The (001) surface of orthorhombic CsMnO4 (Pnma) (4.0 Å film) was studied in HSE06 hybrid DFT, where its valence band maximum below the vacuum level equals 8.23 eV.
Within r2SCAN meta-GGA, a neutral O interstitial in Ti2InS (R3m) (28-atom cell) is found to have a density of states within about 0.4 eV of the Fermi energy of 0.647 states/eV per atom.
Within r2SCAN meta-GGA, the (11$\bar{2}$0) face of Al$_3$BN$_2$P$_2$ (P3m1, trigonal) (4.9 Å thick layer) is found to have a mean NN distance of 1.824 Å, a film thickness (nucleus to nucleus) of 4.385 Å and a separation of the closest pair of atoms of 1.404 Å.
Within PET-OMAD-S (machine-learned potential), a zinc atom occupying an indium lattice site in ordered In$_{0.4}$Ga$_{0.6}$As$_{0.8}$Sb$_{0.2}$ (F222, orthorhombic) (sublattice concentration 1/6) is found to have an energy of substitution of -0.01 eV.
Within r2SCAN meta-GGA, a silver atom occupying a rhodium lattice site in Rh$_2$MnSc (P4/mmm, tetragonal) (sublattice concentration 1/16) is found to have a length of lattice vector a of 4.392 Å, a unit cell dimension c of 3.182 Å, an average bond length at the dopant site (8 nearest neighbors) of 2.776 Å and a per-atom volume change ΔV/V$_0$ of 1.139 %.
Within HSE06 hybrid DFT, the (010) face of GaZn$_2$LaGe (Imm2, orthorhombic) (4.3 Å thick layer) is found to have a density of states within about 0.2 eV of the Fermi energy of 0.800 states/eV per atom.
Within r2SCAN meta-GGA, a neutral vacant nitrogen site (site 5 of 7) in Al$_3$Ga$_4$N$_7$ (Cm, monoclinic) (28-site supercell) is found to have a calculated maximum bandgap in the neighbourhood of the Fermi energy of 2.383 eV and a calculated energy gap between occupied and unoccupied states of 0.000 eV.
A two-dimensional crystal of Mo$_4$TiS$_8$Se$_2$ (Cm, monoclinic) (1L) was studied in r2SCAN meta-GGA (remark: doubtful), where its valence band maximum below the vacuum level equals 5.90 eV.